Within DFT (LDA), SbAsP6 [R3] (remark: doubtful) is found to have a mean high-frequency relative permittivity of 19.76 and a polarization-averaged long-wavelength refractive index of 4.445. H8PNF2 [F-43m] was studied in AM05, where its mean high-frequency relative permittivity equals 2.830, its polarization-averaged long-wavelength refractive index equals 1.682 and its n_e − n_o equals 0.000. Within DFT (LDA), SrZnPtO4 [P2/m] is found to have a mean high-frequency relative permittivity of 4.803 and a polarization-averaged long-wavelength refractive index of 2.192. NaBeSb [P63/mmc] was studied in DFT (LDA), where its mean high-frequency relative permittivity equals 10.68 and its polarization-averaged long-wavelength refractive index equals 3.268. β-silver aluminate (+3.6% shear, axes [001] and [010]) was studied in DFT (PBEsol) (remark: doubtful), where its mean high-frequency relative permittivity equals 4.516 and its polarization-averaged long-wavelength refractive index equals 2.125. Li2AgPSe3S [Cm] was studied in DFT (r2SCAN), where its mean high-frequency relative permittivity equals 5.670 and its polarization-averaged long-wavelength refractive index equals 2.381. Within DFT (r2SCAN), Ag3VS2Se2 [Cmm2] (remark: doubtful) is found to have a mean high-frequency relative permittivity of 5.667 and a polarization-averaged long-wavelength refractive index of 2.381. KAlSe2 [C2] was studied in DFT (PBEsol), where its mean high-frequency relative permittivity equals 3.642 and its polarization-averaged long-wavelength refractive index equals 1.908. Within DFT (LDA), CdMg4O5 [I-4m2] (+6.75% shear, axes [001] and [100]) is found to have a mean high-frequency relative permittivity of 3.557 and a polarization-averaged long-wavelength refractive index of 1.886. Within DFT (PBEsol), K2SnSeTe [P21/m] (remark: doubtful) is found to have a mean high-frequency relative permittivity of 6.798 and a polarization-averaged long-wavelength refractive index of 2.607. Within AM05, AgIO3 [R3m] is found to have a mean high-frequency relative permittivity of 4.398, a polarization-averaged long-wavelength refractive index of 2.097 and a n_e − n_o of -0.186. Within EV93, Cs3TaS2Se2 [Fmm2] is found to have a mean high-frequency relative permittivity of 3.438 and a polarization-averaged long-wavelength refractive index of 1.854.